First-principles data

[DFT (r2SCAN)] Y5Ge3C (P63/mcm), Zn substituting for Ge, 1 in 12: a-axis lattice constant = 8.481 Å, cell length c = 6.510 Å, average distance from the dopant site to its 7 nearest neighbors = 3.123 Å, relative change in volume per atom = 0.286 %
[DFT (r2SCAN)] 8H-silicon carbide, Pd_Si (site 1 of 4), 3.12% Pd: a-axis lattice constant = 3.085 Å, cell length c = 20.23 Å, average distance from the dopant site to its 4 nearest neighbors = 2.067 Å, relative change in volume per atom = 0.947 %